| Crystal | Symmetry | Method | Theoretical smallest direct gap [eV] |
|---|---|---|---|
| YSc2AlN4 | R3m | LAK | 1.969 |